First-principles data

r²SCAN+rVV10 run on OH-terminated amorphous InGaZnO4 (6.9 OH nm⁻²), C atom (in C7H12NOZr; bonded to 3 H and N; one of 2 alike) of the adsorbed product of the step O-Zr(C5H5)(NMe2)2* + H2O → O-Zr(C5H5)(NMe2)(OH)* + HNMe2 (earlier: ZrCp(NMe2)3 binds at O-H and loses NMe2 as HNMe2), coverage 0.86 per nm² (remark: one small patch, and a learned potential made the glass; the surface is metastable, as it has a lower form; the product may have lower forms) finished: C–H bond length = 1.09 Å, C–N bond length = 1.48 Å, vertical distance above the highest heavy atom of the adsorbate-free surface = 1.3 Å
HSE06 on r²SCAN geometries run on amorphous In-Zn mixed oxide with a molar In-to-Zn ratio of 1:2, O atom (bonded to 3 In and 1 Zn; 3.77 Å from the defect) at an O vacancy with two H 4.1 and 4.2 Å away (charge 0; as two H on metals; the missing O was bonded to 4 In; the metals nearest to the vacant site are In at 2.3 Å, In at 2.6 Å, In at 2.6 Å, In at 2.8 Å and Zn at 3.0 Å) (remark: such values missed their lab check; a learned potential made the glass) finished: ¹⁷O C_Q = 2.40 MHz